DFT results

Q: What does RPBE ΔSCF on r2SCAN+rVV10 geometries give for a Cl atom (in BCl2; bonded to B, and to Ru of the surface) of reacted BCl3 (split into BCl2 (on O and Ru) and Cl (on Ru)) on Ru(0001), with a quarter layer of O in hcp hollows (2×2) (coverage 0.99 per nm²) (remark: not checked against measurements; other products may be lower)?
A: The Cl 2p3/2 binding energy plus the adsorbate-free surface's work function minus the 2p3/2 binding energy of Cl bonded to B in gaseous BCl3 is -2.23 eV.